First-principles data

According to r2SCAN, Sc3Au2Ga4 (space group C2/m) has a lattice constant a of 10.12 Å, a lattice constant b of 4.374 Å, a lattice constant c of 8.155 Å, a density of 8.201 g/cm³, a mean distance to the nearest neighbour of 2.652 Å and a β of the conventional cell of 115.1 °.
According to HSE06, InLi2RbCl6 (space group R-3, #148) has a lattice constant a of 6.457 Å and a lattice constant c of 23.55 Å.
At the PBEsol level, Re substituting for Mo (site 2 of 4) in a sheet of TiMo4S8Se2 (1 in 8) shows a lattice constant a of 3.179 Å, a lattice constant b of 13.95 Å, a height between the outermost atoms of 3.313 Å, a mean distance from the doped site to its 6 nearest neighbours of 2.376 Å and a change in area per atom of -0.341 %.
At the r2SCAN level, Nb4Ta2As3P3 (space group C2, #5) shows a lattice constant a of 4.795 Å, a lattice constant b of 11.62 Å and a lattice constant c of 7.553 Å.
According to r2SCAN, MoAs2 (space group P21) has a lattice constant a of 3.275 Å, a lattice constant b of 5.324 Å, a lattice constant c of 6.108 Å, a density of 7.958 g/cm³, a mean distance to the nearest neighbour of 2.466 Å and a mean distance from As to its nearest neighbour of 2.405 Å.
At the r2SCAN level, the Al_{Ge} defect in HfGe (space group Fm-3m, #225) (1 out of 16) shows a lattice constant a of 5.421 Å, a mean distance from the doped site to its 6 nearest neighbours of 2.755 Å and a change in volume per atom of 0.220 %.
At the r2SCAN level, the Pd_{Sn} defect in SnCa2O4 (space group Pbam, #55) (1 out of 4) shows a lattice constant a of 5.742 Å, a lattice constant b of 9.653 Å, a lattice constant c of 3.248 Å, a mean distance from the doped site to its 6 nearest neighbours of 2.059 Å and a change in volume per atom of -1.223 %.
According to r2SCAN, the Zn_{Fe} defect in B2 FeCo (space group Pm-3m, #221) (1 out of 16) has a lattice constant a of 2.838 Å, a mean distance from the doped site to its 8 nearest neighbours of 2.500 Å and a change in volume per atom of -0.027 %.
According to r2SCAN, the Sb_{As} defect in CoAsS (space group P2_13, #198) (1 out of 8) has a lattice constant a of 5.594 Å, a mean distance from the doped site to its 4 nearest neighbours of 2.435 Å and a change in volume per atom of 2.009 %.
According to PBEsol, Pd2PtMn (space group P4/mmm, #123) has a lattice constant a of 3.843 Å and a lattice constant c of 3.873 Å.
At the r2SCAN level, InPt3Rh (space group Cmcm, #63) shows a lattice constant a of 3.944 Å, a lattice constant b of 20.04 Å, a lattice constant c of 3.976 Å, a density of 16.97 g/cm³, a mean distance to the nearest neighbour of 2.783 Å and a shortest distance between two atoms of 2.778 Å.
According to r2SCAN, CaMg2Cu4 (space group I4/mcm) has a lattice constant a of 7.723 Å, a lattice constant c of 8.075 Å, a density of 4.729 g/cm³, a mean distance to the nearest neighbour of 2.623 Å and a shortest distance between two atoms of 2.522 Å.
According to r2SCAN, Ga2Ni2Ba (space group Cmcm, #63) has a lattice constant a of 6.757 Å, a lattice constant b of 5.680 Å and a lattice constant c of 11.04 Å.
According to r2SCAN+D3(BJ), GaS (space group Amm2) has a lattice constant a of 15.43 Å, a lattice constant b of 3.578 Å, a lattice constant c of 6.195 Å, a density of 3.953 g/cm³, a mean distance to the nearest neighbour of 2.325 Å and a mean distance from S to its 3 nearest neighbours of 2.326 Å. In the lab, GaS (P63/mmc) shows a density of 3.86 g/cm³ (298 K).
According to HSE06, the Cl_{I} defect in CaCsI3 (space group R-3c, #167) (1 out of 18) (remark: doubtful: the cells may differ in a second way, such as a distortion that only some of them made, so their differences needn't come from the stated change) has a lattice constant a of 8.714 Å, a lattice constant c of 21.16 Å and a change in volume per atom of -2.233 %.
According to r2SCAN, GaZnCu2Te4 (space group I-42m, #121) has a lattice constant a of 5.964 Å and a lattice constant c of 12.13 Å.
According to r2SCAN+rVV10, Pt2Se3Te (space group C2/m, #12) has a lattice constant a of 12.34 Å, a lattice constant b of 3.821 Å, a lattice constant c of 12.33 Å, a density of 9.537 g/cm³, a mean distance to the nearest neighbour of 2.545 Å and a β of the conventional cell of 115.2 °.
At the r2SCAN level, AgPt2Zr (space group I4/mmm, #139) shows a lattice constant a of 4.110 Å and a lattice constant c of 7.954 Å.
At the r2SCAN level, the Sc_{Zr} defect (next to 3 S and 3 Se) in a sheet of TiZr2S3Se3 (1 out of 6) shows a lattice constant a of 3.650 Å, a lattice constant b of 18.99 Å, a height between the outermost atoms of 3.261 Å, a mean distance from the doped site to its 6 nearest neighbours of 2.627 Å and a change in area per atom of -1.081 %.
According to r2SCAN, Pd9TiY2 (space group P4/mmm, #123) has a lattice constant a of 4.028 Å and a lattice constant c of 12.09 Å.
According to r2SCAN+D3(BJ), the Ru_{W} defect in 2H-WS2 (1 out of 8) has a lattice constant a of 3.181 Å, a lattice constant c of 12.32 Å, a mean distance from the doped site to its 6 nearest neighbours of 2.389 Å and a change in volume per atom of 0.132 %.
According to r2SCAN, the In_{Hf} defect in cubic V2HfO7 (space group Pa-3, #205) (1 out of 4) has a lattice constant a of 8.903 Å, a mean distance from the doped site to its 6 nearest neighbours of 2.127 Å and a change in volume per atom of 1.011 %.
According to PBEsol, Ga4Co5Mn (space group P4/mmm, #123) has a lattice constant a of 2.844 Å, a lattice constant c of 14.11 Å, a density of 9.151 g/cm³, a mean distance to the nearest neighbour of 2.448 Å and a shortest distance between two atoms of 2.438 Å.
At the r2SCAN level, the Zn_{Si} defect in TcSi (space group P2_13, #198) (1 out of 16) shows a lattice constant a of 4.751 Å, a mean distance from the doped site to its 13 nearest neighbours of 2.736 Å and a change in volume per atom of 0.424 %.